Q: What does ωB97M-V/C-PCM//B3LYP-D4 give for the aqueous cleavage of the Hf-N bond of Hf(NH2)3-NHHf(NH2)3 (a cluster model of a nitrogen-rich nitride of Hf) by HCl (3 further explicit waters, etchant at 1 mol/L, its parts already together, a path on which the metal first binds the new group) (remark: this method missed its lab check; the vibrations don't confirm a saddle; includes the metal's uptake of water; the metal may hold too few waters; forms with a further bridge, which can be much lower, were left out)?
A: The Gibbs energy of the first transition state relative to the separated reactants (Hf-Cl forms, 25 °C) is -409.2 kJ/mol.

Q: What does scalar-relativistic r2SCAN give for an isolated pair of neutral Rb atoms (lowest electronic state found, the interaction energy over the bare nuclei's repulsion) (remark: not checked against measurements)?
A: The screening function (0.7 Å apart) is 0.0245, the screening function (0.8 Å apart) is 0.0177, the screening function (0.9 Å apart) is 0.0133, the screening function (1 Å apart) is 0.0101, the screening function (1.1 Å apart) is 0.00777 and the screening function (1.2 Å apart) is 0.00601.

Q: What does r2SCAN+rVV10 give for the Au_3 cluster on α-Al<sub>2</sub>O<sub>3</sub>(0001) hydroxylated with 15.3 bridging OH per nm² (lowest form found, unreacted with the surface) (remark: this method missed its lab check)?
A: The binding energy per atom against isolated adatoms (positive if bound) is 0.98 eV, the energy to detach one atom as an isolated adatom is 0.80 eV, the energy per atom relative to the bulk metal is 1.82 eV and the binding energy per atom against free atoms (positive if bound) is 2.00 eV.

Task: estimate the RPBE//rev-vdW-DF2 result for Ni(CH<sub>2</sub>CHCH<sub>2</sub>)<sub>2</sub> on Ni-terminated δ-Ni<sub>2</sub>Si(100), axes b < a < c (remark: the same calculation in rev-vdW-DF2 missed its lab check).
Answer: adsorption energy (negative if bound) -1.18 eV and formation energy (against Ni(s), CH4(g) and H2(g)) 6.58 eV

Q: What does r2SCAN+rVV10 give for SiF<sub>4</sub> on amorphous Si<sub>3</sub>N<sub>4</sub> bearing NH<sub>2</sub> and NH at 4.3 and 4.3 per nm², respectively (coverage 0.86 per nm², intact) (remark: not checked against measurements; one small patch, and a learned potential made the glass; the surface is metastable, as it has a lower form; at best metastable, as a reacted form is lower in r2SCAN+rVV10)?
A: The adsorption energy (negative if bound) is -0.95 eV.

Q: What does r2SCAN with half a core hole give for an O atom (of a hydroxyl; neighbours Zn at 1.97 Å (which has 5 O), In at 2.10 Å (6 O); H at 1.011 Å; 1.01 Å from the defect) at interstitial H (charge +1; as a hydroxyl; nearest metals Zn at 2.3 Å, In at 2.5 Å, Zn at 2.7 Å, Zn at 2.7 Å and Zn at 2.8 Å) in amorphous oxide of In and Zn in the atomic ratio 1:3 (1 eV broadening, energy scale calibrated to ZnO's measured peak) (remark: not checked against measurements; a learned potential made the glass; includes a lasting rearrangement of the glass)?
A: The peak cross-section of the O K-edge absorption (1st of 2 peaks) is 0.86 Mb and the peak cross-section of the O K-edge absorption (2nd of 2 peaks) is 1.57 Mb.

Q: What does a collision-limit estimate on r2SCAN-D4//PBE0-D3(BJ) give for the gas-phase reaction BCl2(OSiMe3) → BCl2 + OSiMe3 (remark: not checked against measurements)?
A: The log10 of an upper bound on the high-pressure rate constant in s⁻¹ (200 °C) is -45.9, the log10 of an upper bound on the high-pressure rate constant in s⁻¹ (300 °C) is -34.4 and the log10 of an upper bound on the high-pressure rate constant in s⁻¹ (400 °C) is -26.3.

Task: estimate the ωB97M-V//ωB97X-D3(BJ) result for the gas-phase reaction Hf(CH3)2Cp2 + HOSiH2OSiH2OH → Hf(OSiH2OSiH2OH)(CH3)2Cp + CpH (second reactant: a molecular model of a pair of neighbouring silanols; surface modeled: silica) (remark: another of the model's groups binds in the highest saddle, which may lie too low).
Answer: Eckart tunneling factor at the highest transition state (100 °C) 2.4, Eckart tunneling factor at the highest transition state (200 °C) 1.7, Eckart tunneling factor at the highest transition state (300 °C) 1.4 and Eckart tunneling factor at the highest transition state (400 °C) 1.3

Task: estimate the r2SCAN-D4//ωB97X-D3(BJ) result for the S⁻ + VS⁺ ion-pair channel of gas-phase VS<sub>2</sub> under electron impact (remark: not checked against measurements).
Answer: thermochemical threshold energy at 0 K 9.96 eV

Q: What does r²SCAN give for Sc3Ni2Si3 in Cmcm (r2SCAN structure, axes a < b < c)?
A: The mean Fermi velocity is 3.90 ×10⁵ m/s.

Task: estimate the r2SCAN+rVV10 result for the band of the antisymmetric C-H stretch of CH2 bonded to C and N (the higher in wavenumber of 2 such; one mode per cell) at the reacting site after the step Hf(NEtMe)4 → Hf(NEtMe)3* + NEtMe* on bare Si(100), with buckled dimers (p(2×2)) (1.2 nm² cell) (remark: the product may have lower forms).
Answer: harmonic wavenumber 3018 cm-1, anharmonic wavenumber (Morse estimate) 2880 cm-1 and harmonic wavenumber with D in place of H 2240 cm-1

Q: What does transition-state theory on PBEsol with r2SCAN+rVV10's prefactor give for a single Ru adatom on two layers of pseudomorphic Pd on Mo(110) (remark: not checked against measurements; the adatom is metastable, as it's lower once it enters or rearranges the surface; the adatom is partly embedded, or the surface buckles under it; probably depends on the cell's size; the added element's arrangement is assumed; the prefactor is assumed, and may be tenfold off)?
A: The rate per path of exchange with a surface atom (25 °C) is 17000 s⁻¹, the rate per path of exchange with a surface atom (100 °C) is 800000 s⁻¹, the rate per path of exchange with a surface atom (250 °C) is 6.4e+07 s⁻¹ and the rate per path of exchange with a surface atom (400 °C) is 7.2e+08 s⁻¹.

Q: What does LAK on r2SCAN geometries give for an O atom (bonded to 1 In, 1 Ga and 1 Zn; 2.34 Å from the defect) at interstitial H (charge -1; as a hydroxyl; nearest metals Zn at 2.3 Å, In at 2.6 Å, In at 2.7 Å, In at 2.8 Å and Ga at 2.9 Å) in amorphous InGaZnO<sub>4</sub> with a low mass density of 4.75 g cm⁻³ (remark: such values missed their lab check; a learned potential made the glass; metals trap two of the electrons, and in HSE06 such forms are almost never as stable as charge +1; includes a lasting rearrangement of the glass)?
A: The quadrupole coupling C_Q of ¹⁷O is 3.52 MHz.

Q: What does r²SCAN give for a Zn atom (neighbours O at 1.98, 1.98, 1.99 and 2.06 Å; nearest metal Zn at 2.86 Å; 1.88 Å from the defect) at an O vacancy (charge +1; the missing O was bonded to 2 Ga and 2 Zn; nearest metals Ga at 1.8 Å, Zn at 1.9 Å, Ga at 2.4 Å, Zn at 2.4 Å and Ga at 3.5 Å) in amorphous InGaZnO_x (In/Ga/Zn molar ratio 1/3/6) (remark: a learned potential made the glass; this form is never the stable one in HSE06)?
A: The net s spin on the atom (in its PAW sphere) is 0.002 electrons, the net p spin on the atom (in its PAW sphere) is 0.004 electrons and the net d spin on the atom (in its PAW sphere) is 0.008 electrons.

Task: estimate the rev-vdW-DF2 result for transjordanite (dinickel phosphide) (remark: not checked against measurements).
Answer: harmonic free energy of formation at 200 °C (from solid Ni and black phosphorus) -0.493 eV/atom, harmonic free energy of formation at 300 °C (from solid Ni and black phosphorus) -0.496 eV/atom and harmonic free energy of formation at 400 °C (from solid Ni and black phosphorus) -0.499 eV/atom

Q: What does r²SCAN give for an O atom (bonded to 2 In, 1 Ga and 1 Zn; to 1 In, 1 Ga and 1 Zn without the defect; 3.57 Å from the defect) at an O vacancy holding one H (charge -1; as H on metal; the missing O was bonded to 2 In and 2 Zn; nearest metals Zn at 1.5 Å, Zn at 2.1 Å, In at 2.5 Å, In at 2.5 Å and In at 2.9 Å) in amorphous InGaZnO_x (In/Ga/Zn molar ratio 2/1/1) (remark: not checked against measurements; a learned potential made the glass; it may ionize in a larger cell; metals trap two of the electrons, and in HSE06 such forms are almost never as stable as charge +1; includes a lasting rearrangement of the glass; without the cell's charged background, about 0.2 eV higher per unit of positive charge; with the core hole its sign may differ)?
A: The initial-state O 1s binding-energy shift (relative to its element's mean in the defect-free film) is 0.37 eV and the initial-state O 1s binding-energy shift (relative to the same atom without the defect) is 0.43 eV.

Q: What does harmonic transition-state theory on rev-vdW-DF2 give for the reaction CH3CCHC(CH2)O* → CH3CCHCCH2* + O* on Ni/Si-terminated NiSi(111) (remark: this method missed its lab check on barriers)?
A: The log10 of the forward rate constant in s⁻¹ (200 °C) is 2.2, the log10 of the forward rate constant in s⁻¹ (300 °C) is 4.2, the log10 of the forward rate constant in s⁻¹ (400 °C) is 5.7 and the log10 of the backward rate constant in s⁻¹ (300 °C, per site at unit coverages) is -7.8.

Task: estimate the PBEsol on rescaled r2SCAN geometries result for an unsupported 0.76-nm-thick nanosheet with (110) faces, made of cubic Cu (copper) in Fm-3m, cubic (6 atomic layers, with 5.5 N atoms/nm² adsorbed in an ordered layer on the top face) (remark: this method missed its lab check on elements' work functions).
Answer: work function (mean of the top and bottom faces) 4.64 eV

Q: What does r2SCAN+rVV10 give for zinc-blende-type Al<sub>0.67</sub>Sc<sub>0.33</sub>N alloyed with Y at a cation fraction of 16.7% (stress-free, one quasi-random Al24Sc16Y8N48 cell)?
A: The volume per cation site is 25.53 Å³.

Q: What does transition-state theory on r2SCAN+rVV10 give for the reaction MoCl5 → MoCl5* (between the inhibitors) at a full inhibitor layer of trimethoxy(propyl)silane (bound by Si(nPr)(OMe)3 → SiC6H15O3* + ½ H2; 1.8 per nm²) on Pt(111) (clean surface) (1.67 nm² cell, gas at 10 Pa) (remark: not checked against measurements; from a constrained structure, not a true saddle; the adsorbed precursor is ionized, so this holds only at about one per cell; the inhibitors move aside, over an unknown barrier; the product can fall back, so it assumes a further step that takes 1 s; the top may be a constrained point on the way into the layer; with estimated vibrations)?
A: The log10 of the net rate per site in s⁻¹, ignoring competing reactions (250 °C) is 2.7, the log10 of the net rate per site in s⁻¹, ignoring competing reactions (400 °C) is -0.4 and the log10 of the net rate per site in s⁻¹, ignoring competing reactions (550 °C) is -2.8.

Q: What does r2SCAN+rVV10 give for the (11-20)-oriented 180° domain wall in AlN with the wurtzite structure (the armchair inversion boundary, at -4% biaxial strain across the polar axis) (remark: this method missed its lab check)?
A: The expansion across the wall is 3 pm.

Task: estimate the r²SCAN result for zinc-blende-type Al<sub>0.75</sub>Sc<sub>0.25</sub>N alloyed with In at a cation fraction of 2.08% (stress-free, one quasi-random Al35Sc12InN48 cell) (remark: not checked against measurements).
Answer: energy relative to the wurtzite phase 98.3 meV per formula unit

Task: estimate the PBEsol ΔSCF on r2SCAN+rVV10 geometries result for an F atom (bonded to W; F-W 1.86 Å) of intact adsorbed WF6 on bare Ru(0001) slab (coverage 0.99 per nm²) (remark: not checked against measurements).
Answer: core-level F 1s binding-energy shift (relative to F bonded to W in gaseous WF6, after adding the adsorbate-free surface's work function) -4.22 eV

Q: What does LC-ωPBE-D3(BJ)/SMD//B3LYP-D4 give for the aqueous cleavage of the Zn-O bond of Zn(OH)(H2O)2-OGa(OH)2(H2O) (a cluster model of an oxide of In, Ga, Zn or Sn, such as IGZO or ITO) by H2O2 (keeping its O-O bond) (3 further explicit waters, etchant at 1 mol/L, a path on which the metal first binds the new group) (remark: this method missed its lab check; the metal has fewer neighbors than in many solids, so may react far more easily than its film; the metal may hold too few waters; ωB97M-V's barriers on metals are below measured ones; forms with a further bridge, which can be much lower, were left out)?
A: The Gibbs energy barrier at 25 °C (largest rise from the reactants or any minimum reached first) is 17.4 kJ/mol and the log10 of the Eyring rate per bond in s⁻¹ (25 °C, 1 mol/L of etchant) is 9.8.

Q: What does r2SCAN ΔSCF give for an O atom (neighbours Zn at 1.95 Å (which has 3 O), In at 2.06 Å (4 O), In at 2.12 Å (5 O); 2.58 Å from the defect) at interstitial H (charge -1; as H on metal; nearest metals Zn at 1.6 Å, In at 2.1 Å, In at 2.3 Å, Zn at 2.6 Å and Zn at 3.1 Å) in amorphous oxide of In and Zn in the atomic ratio 1:1 (remark: not checked against measurements; a learned potential made the glass; usually not the lowest form at this charge; includes a lasting rearrangement of the glass; without the cell's charged background, about 0.2 eV higher per unit of positive charge)?
A: The core-level O 1s binding-energy shift (relative to its element's mean in the defect-free film) is -0.34 eV.

Task: estimate the LDA on r2SCAN geometries result for the ISF lying in the (111) plane of cubic GaSb (gallium antimonide) in F-43m, cubic (under 3% compressive strain along the plane's normal, counting the work against that constant stress).
Answer: step in an electron's potential energy across the fault (going towards the cation face) -0.020 eV

Q: What does ωB97M-V//r2SCAN+rVV10 give for the reaction [C6H4N3]* + Hf(NMe2)4 → NMe2* + [C6H4N3]Hf(NMe2)3 (Hf(NMe2)4 = tetrakis(dimethylamido)hafnium) at a full inhibitor layer of benzotriazole (bound by benzotriazole + OH* → C6H4N3* + H2O; 2.1 per nm²) on a-SiO<sub>2</sub> slab with 4.1 surface OH per nm² (1.45 nm² cell) (remark: not checked against measurements; an unconfirmed saddle; one patch of a glass that a learned potential made; the slab has a lower form)?
A: The transition-state energy (relative to the separated reactants) is -0.44 eV and the activation barrier (from the adsorbed state) is 0.56 eV.

Task: estimate the r2SCAN+rVV10 result for the reaction HexSH → C6H13S* + H* (by S-H scission, with the H going to the surface's N; HexSH = hexanethiol) on bare TiN(100) (1.16 nm² cell) (remark: not checked against measurements).
Answer: reaction energy (from the separated reactants to the adsorbed products) -1.40 eV

Task: estimate the rev-vdW-DF2 result for the reaction Hf(N(CH3)2)(NH3)* → Hf(N(CH3)2)(NH2)* + H* on Hf/N-terminated HfN(100) (remark: this method missed its lab check; the program warned about an electronic state; the barrier may be too low, as DFT didn't follow the whole path).
Answer: activation barrier from the adsorbed reactant 0.25 eV

Task: estimate the r²SCAN result for C in Fd-3m (under a constant hydrostatic tension of 2 GPa, in shear on (111) along [11-2], other stresses relaxed, stress and strain counted from the hydrostatic state).
Answer: true shear stress (at 21% shear strain) 82.9 GPa, true shear stress (at 24.5% shear strain) 89.6 GPa, true shear stress (at 28% shear strain) 94.3 GPa, true shear stress (at 30.2% shear strain) 96.2 GPa, true shear stress (at 31.5% shear strain) 96.1 GPa and true shear stress (at 32.4% shear strain) 94.6 GPa

Task: estimate the LAK + Boltzmann transport with a constant mean free path result for Ta3AlC2 in P63/mmc (r2SCAN structure) (remark: not checked against measurements).
Answer: transverse orbital magnetoresistance Δρ/ρ (averaged over three axes, with field times mean free path at 100 T nm) 8.8 %, transverse orbital magnetoresistance Δρ/ρ (averaged over three axes, with field times mean free path at 1000 T nm) 290 %, longitudinal orbital magnetoresistance Δρ/ρ (averaged over three axes, with field times mean free path at 100 T nm) 2.3 % and longitudinal orbital magnetoresistance Δρ/ρ (averaged over three axes, with field times mean free path at 1000 T nm) 20 %

Task: estimate the HSE06 ΔSCF on r2SCAN geometries result for an O atom (neighbours Ga at 1.83 Å (which has 4 O), Ga at 1.85 Å (4 O), In at 2.32 Å (6 O)) in amorphous InGaZnO_x (In/Ga/Zn molar ratio 1/2/1) (defect-free, quenched sample 4) (remark: not checked against measurements; a learned potential made the glass).
Answer: core-level O 1s binding-energy shift (relative to its element's mean in the defect-free film) 0.24 eV